DFT results

RhCoAu₂ in C2/m, monoclinic, at the lattice parameters of RhCoPt₂; DFT (PBEsol); net moment: 0.58 μB/atom
SrAl₂ZrO₆ in R32, rhombohedral, under an applied pressure of 12 GPa; CHGNet 0.3.0 (machine-learned potential); volume: 9.9 Å³/atom
ZrW₂TiSi₄ in Pm, monoclinic; MACE-MPA-0 (machine-learned potential) (remark: doubtful: it relaxed to a cell whose proportions differ from the given one's by over 8%); shear modulus (Hill average): 62.33 GPa; Young's modulus (Hill average): 165.6 GPa
CoAg₂Cu in Pmm2, orthorhombic; DFT (PBEsol); longest distance from Co to its first shell of neighbours: 2.789 Å
Pb₂ScVO₆ in P4/mmm, tetragonal; DFT (PBEsol); density: 8.111 g/cm³; mean distance to the nearest neighbour: 2.077 Å; lattice constant a: 3.982 Å; lattice constant c: 7.829 Å; mean distance from the Sc site to its 6 nearest neighbours: 2.036 Å
Mg2CdGe3O6 in Cm; DFT (PBEsol); volume: 14.0 Å³/atom
ordered AlP₀.₅As₀.₅ in R3m, rhombohedral; DFT (PBEsol); mean electron mass: 0.31 m_e
Mo₂Re in Fmmm, orthorhombic; PET-OMat-S (machine-learned potential); volume: 15.5 Å³/atom